Task: estimate the PBE result for WMoCSi (No. 157).
Answer: N(E) within ~0.4 eV of EF 0.430 states/eV per atom

Q: What does LDA give for In3Na (No. 225) (remark: doubtful: the cell and its end members may not have kept one structure)?
A: The enthalpy of mixing ΔH_mix with respect to pure Im-3m sodium and Im-3m indium is -114.3 meV atom⁻¹.